In4As3Te in I-42m, (213) facet by r²SCAN+rVV10 -> surface energy 0.47 J m⁻²